DFT results

Q: What does DFT-LDA give for the (11-20) face of beryllium cadmium mercury telluride Be2Cd2HgTe5 [R3m] (d_slab = 6.4 Å)?
A: The ionisation energy is 5.44 eV.

Task: estimate the DFT-LDA result for a neutral Al-on-P antisite (site 2 of 2) in In3Al2P2As3 [Cm] (30-atom cell, from the pure elements) (remark: doubtful: it includes the strain energy of another functional's geometry).
Answer: E_form 2.76 eV